Simulation summary

At the optB88-vdW on rev-vdW-DF2 geometries level, an ordered monolayer of the sulfonic acid C6H6O3S (R-SO3H → RSO3* + ½ H2, R = phenyl) on unmodified iridium (111) (remark: not checked against measurements; a thicker slab probably binds a little more strongly; a small difference, which magnifies errors) shows a reaction energy per additional molecule as coverage goes from 3.93 to 4.49 nm⁻² (negative if favourable) of -1.4 eV and a reaction energy per additional molecule as coverage goes from 4.49 to 5.24 nm⁻² (negative if favourable) of -1.7 eV.
At the r2SCAN+rVV10//rev-vdW-DF2 level, the reaction Si(CH3)3(N(C(CH3)(NCH3))(CH3))* → Si(CH3)2(N(C(CH3)(NCH3))(CH3))* + CH3* on Co(0001) (remark: not checked against measurements) shows a ΔE_rxn (species adsorbed separately) of -0.79 eV.
At the r2SCAN+rVV10 level, NaCl-type ZnS with Ca substituting 25% of the cations (0 GPa, Zn36Ca12S48 quasirandom supercell, single configuration) shows an effective coordination number of Zn of 4.6, a mean interatomic distance from Zn to its bonded neighbors of 2.447 Å, an effective coordination number of Ca of 5.8, a mean interatomic distance from Ca to its bonded neighbors of 2.787 Å, an effective coordination number of S of 4.4 and a mean interatomic distance from S to its bonded neighbors of 2.500 Å.
According to r²SCAN, a near-interface V_O–H defect in the a-Al2O3/β-Ga2O3(-201) stack (6.0 Å into β-Ga2O3 from interface 1) (remark: one site in one model; a metastable level in HSE06; the passivant doesn't stay bonded at the defect; the same calculation in HSE06 missed its lab check) has a charge transition level (CTL) +2/+1 with the β-Ga2O3 VBM set to zero of 0.47 eV.
According to r²SCAN, vacancy-assisted In migration in ZrC [Fm-3m, no. 225] (C-site species + V_C pair, chemical-potential range cut off by elemental precipitation or spontaneous vacancies, stability against other compounds not imposed) (remark: this method missed its lab check; diffusion in real samples may be far faster) has a diffusion activation energy at the equilibrium vacancy concentration under Zr-rich conditions of 3.31 eV and a diffusion activation energy at the equilibrium vacancy concentration under C-rich conditions of 4.45 eV.
At the r2SCAN+rVV10 level, Ti-doped Pbcn Hf0.5Zr0.5O2 (12.5 cat.% Ti) (film constrained in plane to the (111) net of the polar phase, biaxially strained by +2%, own lowest-energy orientation, alloy modeled by one Hf14Zr14Ti4O64 SQS) (remark: not checked against measurements) shows a ΔE relative to the polar Pca2_1 film of 22.7 meV per formula unit.
At the r²SCAN level, the bound B–vacancy pair, with the vacancy on the Ni site, in Ni2Al3 [P-3m1, no. 164] (B adjacent to 8 Al and 3 Ni, including the cost of creating the vacancy, alpha-rhombohedral boron as B source, elemental reservoir for the removed Ni) (remark: not checked against measurements) shows a solution energy without ZPE correction of 2.52 eV.
According to optB88-vdW//rev-vdW-DF2, the reaction Pt(CH2CHCH2)* → Pt(CH2CCH2)* + H* on Pt(111) (remark: this method puts whole depositions too far uphill) has a ΔE_rxn (species adsorbed separately) of 0.39 eV.
At the PBEsol on HSE06 geometries level, Al-site Fe (FeAl) in wurtzite AlN [P6_3mc, no. 186] (charge 0, spin 5/2, about C3v symmetry, nucleus: Al with 4 N at 1.89 to 1.90 Å, 4.97 Å from the atom with the most spin) (remark: the isotropic part lacks core polarization) shows a ²⁷Al isotropic hyperfine coupling constant of 0.61 MHz and a ²⁷Al dipolar hyperfine coupling b (A∥ = a_iso + 2b) of 0.22 MHz.
According to r2SCAN+rVV10 on rescaled r2SCAN geometries, the bound I–vacancy pair, with the vacancy on the Ni site, in NiAl [Pm-3m, no. 221] (I with 8 Al and 6 Ni neighbors) (remark: not checked against measurements; the lowest interstitial has a host atom off its site, which may take a high barrier to reach; the small cell strains the interstitial, raising its energy) has an Eb of interstitial I to the vacancy (no ZPE, Eb > 0 for attraction) of 4.34 eV and an energy released when the vacancy captures an interstitial I atom (positive if exothermic, with r²SCAN zero-point correction) of 4.34 eV.
According to r²SCAN, an O atom (bonded to 1 Ga and 3 Zn; 3.07 Å from the defect) at interstitial H (charge +1; as a hydroxyl; nearest metals Ga at 2.4 Å, Zn at 2.6 Å, Zn at 2.6 Å, Ga at 2.6 Å and Zn at 2.7 Å) in amorphous Ga-Zn oxide (Ga:Zn = 1:1) (remark: such values missed their lab check; a learned potential made the glass) has a ¹⁷O quadrupole coupling C_Q (eQV_zz/h) of 2.11 MHz and a quadrupole asymmetry parameter η of 0.75.
According to r2SCAN with half a core hole, an O atom (of a hydroxyl; neighbours In at 2.16 Å (which has 6 O), In at 2.20 Å (5 O), Ga at 2.26 Å (6 O); H at 0.989 Å; 0.99 Å from the defect) at interstitial H (charge +1; as a hydroxyl; nearest metals Ga at 2.3 Å, In at 2.5 Å, In at 2.5 Å, Ga at 2.7 Å and Ga at 2.9 Å) in amorphous In-Ga oxide (In:Ga = 1:2) (remark: such values missed their lab check; a learned potential made the glass) has an oxygen K-edge absorption threshold shift ΔE relative to the same atom in the absence of the defect of 1.57 eV and a shift of the intensity-weighted mean energy of the O K-edge absorption vs. the same atom with the defect absent of 1.02 eV.
According to HSE06 on r2SCAN geometries, an O atom (bonded to 3 In and 1 Zn; 3.44 Å from the defect) at an O vacancy (charge +2; the missing O was bonded to 3 In and 1 Zn; nearest metals In at 2.5 Å, In at 2.6 Å, Zn at 2.7 Å, In at 2.9 Å and In at 3.4 Å) in a-In–Ga–Zn–O with cation ratio In:Ga:Zn = 3:1:1 (remark: such values missed their lab check; a learned potential made the glass) has a ¹⁷O quadrupole coupling C_Q (eQV_zz/h) of 2.12 MHz.
According to detailed balance with unit sticking on optB88-vdW//rev-vdW-DF2, the Si2Cl6–ScSi(010) adsorption system (scandium/silicon surface termination, Miller indices in the c < a < b setting) (remark: the same calculation in rev-vdW-DF2 missed its lab check on binding energies; some starts fell apart, so it may be short-lived) has a log10 of the desorption rate constant in s⁻¹ at 200 °C of -25.4, a log10 of the desorption rate constant in s⁻¹ at 300 °C of -18.1 and a log10 of the desorption rate constant in s⁻¹ at 400 °C of -13.0.
At the ωB97M-V/C-PCM//B3LYP-D4 level, Ge-O bond breaking by HF(aq) in SiGe modeled as a GeH2(SiH3)-OH cluster (3 additional explicit water molecules, 1 M etchant, associative mechanism) (remark: this method missed its lab check) shows a free energy ΔG of the reaction intermediate referenced to infinitely separated reactants (adduct, 25 °C) of 5.2 kJ/mol and a ΔGPC relative to isolated reactants (T = 25 °C) of 6.3 kJ/mol.
At the ωB97X-D3(BJ) level, the gas-phase ligand exchange Sb(N(CH3)2)3 + Al(CH3)3 → Sb(N(CH3)2)2(CH3) + Al(N(CH3)2)(CH3)2 shows a molar activation entropy from infinitely separated reactants along the singlet reaction path at 1 bar and 298 K of -214.6 J/(mol K) and a zero-point energy of the singlet transition state relative to the separated reactants of 9.2 kJ/mol.
According to r2SCAN on r2SCAN+rVV10 geometries, an S atom (bonded to 4 W of the surface) of reacted SF4 (split into S (on W) and 4 × F (on W)) on W(110) (clean surface) (adsorbed at an areal density of 0.88/nm²) (remark: other products may be lower) has an atoms-in-molecules (AIM) charge on S in the ground state of -0.88 e, a Bader charge on S in the core-hole state, including the charge of the hole of -0.66 e and a Bader electron gain ΔN of the adsorbate in response to core ionization (overestimates the transferred charge) of 0.79.
According to DD-r2SCAN, La-site Sr (SrLa) in rhombohedral LaAlO3 (ground-state structure at each charge state q) (remark: rough, as the host's stress is far from linear; the supercell may bias an open shell's anisotropy; not checked against measurements) has a dΔE_f/dε for (001) in-plane biaxial strain (positive in tension), q = +1, εF = 0 at the VBM of -42 meV/%, a dE_f/dε for uniaxial stress ∥ [100] (ε > 0 in tension, q = +1, EF = E_VBM, min. over orientations) of -38 meV/% and a formation energy change per unit tensile strain under [100] uniaxial stress, highest value over orientations, q = +1, EF at the valence band maximum of 27 meV/%.
At the PBEsol + non-self-consistent spin-orbit coupling on rescaled r2SCAN geometries level, a free-standing (001) nanofilm (thickness 0.66 nm) of Al3Hf [I4/mmm, no. 139] (D0₂₂ structure, 3 atomic layers, Al-terminated on both faces, 300 K, current along [010]) (remark: not checked against measurements) shows a ballistic-limit G/W (chemical potential shift Δμ = -0.2 eV) of 3.62 G₀/nm, a ballistic-limit G/W (chemical potential shift Δμ = -0.1 eV) of 3.66 G₀/nm, a ballistic-limit G/W (chemical potential shift Δμ = +0.1 eV) of 5.85 G₀/nm and a ballistic-limit G/W (chemical potential shift Δμ = +0.2 eV) of 6.05 G₀/nm.
According to GGA-PBEsol, Ca-Ti co-doped h-BN-like AlN (16.7% Ca, 16.7% Ti of cation sites), constrained to be planar (-1% biaxial strain relative to the wurtzite phase's (0001) plane, one Al32Ca8Ti8N48 SQS cell) (remark: not checked against measurements) has a lattice parameter a of 3.222 Å and a c-axis lattice parameter of 4.558 Å.
According to optB88-vdW//rev-vdW-DF2, the reaction Rh(EtCp)(chd)* → Rh(EtCp)* + chd* on Rh(211) precovered with 7.9 NH per nm² (1.78 nm² cell, chd: 1,3-cyclohexadiene) (remark: the same calculation in rev-vdW-DF2 missed its lab check on clean surfaces' barriers; any barrier to entering the layer is left out) has a TS energy vs. gas-phase reactant of -0.23 eV.
At the r2SCAN on r2SCAN+rVV10 geometries level, the reaction Sn-O + H2 → Sn-H + H-O of one molecule with one Sn-O bond in amorphous ZnSnO3 network (3 typical bonds, averaged) (remark: the same calculation in r2SCAN+rVV10 missed its lab check on reaction energies; a learned potential made the glass; the search is unsure in glasses with a metal; reducing the cations instead may be far more favourable; many such bonds gave no path; at some sites the attacked bond doesn't fully break) shows an E(product) − E(empty glass) − E(free molecule) of 1.43 eV.
At the r²SCAN level, the recoil ejection of F from the surface of initially bare cubic TaN(100), then modified (N replaced by 3 F: 2.6 per nm²) (fluorine at the very top of the slab, attached through 1 F–Ta bond, recoiling perpendicularly outward, 0 K, 0.77 nm² cell) shows an interatomic distance in the F–Ta bond to the surface before momentum transfer of 1.91 Å, a q(F) of the kicked atom (Bader partitioning, before recoil) of -0.67 e and a pre-recoil average Bader net charge of the tantalum atoms bonded to it of 2.21 e.
According to r2SCAN ΔSCF on HSE06 geometries, an O atom (bonded to 3 Zr at 2.07 to 2.38 Å and 1 Hf at 2.15 Å; 2.4 Å from the defect's centre; 2.7 Å into the amorphous Hf0.5Zr0.5O2 from the SiO2/Hf0.5Zr0.5O2 interface nearest the channel's lower face) at an O vacancy (charge 0; 0.9 Å into the amorphous Hf0.5Zr0.5O2 from the SiO2/Hf0.5Zr0.5O2 interface nearest the channel's lower face) in a stack of Si(001)/SiO2/Hf0.5Zr0.5O2 stack (remark: atoms' shifts narrowly missed their lab check; one small model of the interface; a final state kept from drawing electrons into an empty level; includes this model's interface dipole) has an O 1s XPS chemical shift from the mean line inside the amorphous SiO2 on the top face of the channel in the defect-free stack of -1.08 eV.